Simulation summary

HSE06 + one-dimensional multiphonon theory predicts that a substitutional mercury impurity at the silicon site in β-Si$_3$N$_4$ (P6$_3$/m, #176) (net spin 2 μB at charge 0 and 1 μB at charge -1) (remark: from an extrapolated curve; near or past the s-wave limit, so it only shows fast capture; depends on where the coupling is taken; such values missed their lab check badly, and real capture can be far faster) has a hole capture cross-section σ$_p$ at room temperature via direct multiphonon emission, defect charge q = -1 before capture of 3.5e-13 cm², a hole capture cross-section σ$_p$ at 150 K via direct multiphonon emission, defect charge q = -1 before capture of 5.9e-13 cm², a hole capture cross-section σ$_p$ at 450 K via direct multiphonon emission, defect charge q = -1 before capture of 2.8e-13 cm², a nonradiative hole capture coefficient at room temperature, direct multiphonon emission, for a centre initially in charge state -1 of 4.1e-06 cm³/s and an E$_a$ of the hole-capture cross-section σ$_p$(T) around 300 K (initial charge state q = -1) of -0.02 eV.
HSE06 + one-dimensional multiphonon theory predicts that Sn on Ga's site next to a vacancy of Ga in wurtzite GaN (P63mc) (net spin 3 μB at charge +1 and 2 μB at charge 0) (remark: the spin is unsure; from an extrapolated curve; depends on where the coupling is taken; such values missed their lab check badly, and real capture can be far faster) has a hole capture cross-section σ$_p$ at room temperature via direct multiphonon emission, defect charge q = 0 before capture of 3.3e-15 cm², a hole capture cross-section σ$_p$ at 150 K via direct multiphonon emission, defect charge q = 0 before capture of 3.6e-15 cm², a hole capture cross-section σ$_p$ at 450 K via direct multiphonon emission, defect charge q = 0 before capture of 3.2e-15 cm², a nonradiative hole capture coefficient at room temperature, direct multiphonon emission, for a centre initially in charge state 0 of 3.3e-08 cm³/s and an E$_a$ of the hole-capture cross-section σ$_p$(T) around 300 K (initial charge state q = 0) of 0.00 eV.
HISS + one-dimensional multiphonon theory with HSE06 coupling predicts that a substitutional oxygen impurity at the carbon site neighboring a silicon-site vacancy in 4H-SiC (P6$_3$mc, #186) (on the hexagonal site of C and the quasi-cubic site of Si, net spin 2 μB at charge 0 and 1 μB at charge -1) (remark: from an extrapolated curve; other routes probably dominate; such values missed their lab check badly, and real capture can be far faster) has an electron capture cross section by direct multiphonon emission at room temperature for the defect in charge state 0 of 3.7e-20 cm².
HSE06 + one-dimensional multiphonon theory gives an interstitial ruthenium atom in m-HfO$_2$ (net spin 0 μB at charge 0 and 1 μB at charge -1, in a metastable form at charge 0) (remark: a lower electronic state was found; one charge is never the lowest (negative U); such values missed their lab check badly, and real capture can be far faster) an electron capture cross section by direct multiphonon emission at room temperature for the defect in charge state 0 of 2.7e-15 cm², an electron capture cross section by direct multiphonon emission at 150 K for the defect in charge state 0 of 3.8e-15 cm², an electron capture cross section by direct multiphonon emission at 450 K for the defect in charge state 0 of 2.2e-15 cm², a nonradiative electron capture coefficient at room temperature, direct multiphonon emission, for a center initially in charge state 0 of 2.6e-08 cm³/s and a local Arrhenius activation energy of the electron-capture cross-section σ$_n$ at about 300 K, trap charge 0 before capture of -0.01 eV.
HSE06 + one-dimensional multiphonon theory gives interstitial H in C (Fd-3m) (net spin 1 μB at charge 0 and 0 μB at charge -1) (remark: other routes probably dominate; such values missed their lab check badly, and real capture can be far faster) an electron capture cross section by direct multiphonon emission at room temperature for the defect in charge state 0 of 5.3e-22 cm², an electron capture cross section by direct multiphonon emission at 150 K for the defect in charge state 0 of 6.8e-22 cm², an electron capture cross section by direct multiphonon emission at 450 K for the defect in charge state 0 of 6e-22 cm², a nonradiative electron capture coefficient at room temperature, direct multiphonon emission, for a center initially in charge state 0 of 8.9e-15 cm³/s and a local Arrhenius activation energy of the electron-capture cross-section σ$_n$ at about 300 K, trap charge 0 before capture of 0.00 eV.
r2SCAN + one-dimensional multiphonon theory with HSE06 coupling gives molybdenum on a lattice site in Si-I (net spin 2 μB at charge 0 and 1 μB at charge -1) (remark: one charge would lose its carrier to a band; such values missed their lab check badly, and real capture can be far faster) an electron capture cross section by direct multiphonon emission at room temperature for the defect in charge state 0 of 1.1e-17 cm².
r2SCAN + one-dimensional multiphonon theory with HSE06 coupling gives a substitutional bismuth impurity at the silicon site in α-quartz SiO$_2$ (P3$_2$21, #154) (net spin 0 μB at charge +1 and 1 μB at charge 0) (remark: such values missed their lab check badly, and real capture can be far faster) a hole capture cross-section σ$_p$ at room temperature via direct multiphonon emission, defect charge q = 0 before capture of 3.2e-15 cm².
HISS + one-dimensional multiphonon theory with HSE06 coupling gives P on O's site in InGaZnO4 (P2/m) (with its cations ordered, on the O site with 2 Ga + 2 Zn neighbours at a mean 2.03 Å, net spin 1 μB at charge +2 and 0 μB at charge +1) (remark: one charge is never the lowest (negative U); other routes probably dominate; such values missed their lab check badly, and real capture can be far faster) an electron capture cross section by direct multiphonon emission at room temperature for the defect in charge state +2 of 3.2e-18 cm².
HISS + one-dimensional multiphonon theory with HSE06 coupling predicts that an oxygen-site vacancy in cubic Y$_2$O$_3$ (net spin 0 μB at charge +2 and 1 μB at charge +1) (remark: other routes probably dominate; such values missed their lab check badly, and real capture can be far faster) has an electron capture cross section by direct multiphonon emission at room temperature for the defect in charge state +2 of 1.6e-19 cm².
HISS + one-dimensional multiphonon theory with HSE06 coupling gives a substitutional tellurium impurity at the oxygen site in monoclinic Ga$_2$O$_3$ (on the O site with 3 Ga neighbours at a mean 1.91 Å, net spin 1 μB at charge +1 and 0 μB at charge 0) (remark: one charge is never the lowest (negative U); the host also self-traps holes; from an extrapolated curve; such values missed their lab check badly, and real capture can be far faster) a hole capture cross-section σ$_p$ at room temperature via direct multiphonon emission, defect charge q = 0 before capture of 7.5e-22 cm².
HSE06 + one-dimensional multiphonon theory gives Be on Al's site next to a vacancy of Al in wurtzite AlN (P63mc) (net spin 2 μB at charge +2 and 1 μB at charge +1) (remark: the same atoms are lower as another defect; from an extrapolated curve; such values missed their lab check badly, and real capture can be far faster) a hole capture cross-section σ$_p$ at room temperature via direct multiphonon emission, defect charge q = +1 before capture of 4.5e-18 cm², a hole capture cross-section σ$_p$ at 150 K via direct multiphonon emission, defect charge q = +1 before capture of 6e-19 cm², a hole capture cross-section σ$_p$ at 450 K via direct multiphonon emission, defect charge q = +1 before capture of 1.1e-17 cm², a nonradiative hole capture coefficient at room temperature, direct multiphonon emission, for a centre initially in charge state +1 of 4.2e-11 cm³/s and an E$_a$ of the hole-capture cross-section σ$_p$(T) around 300 K (initial charge state q = +1) of 0.06 eV.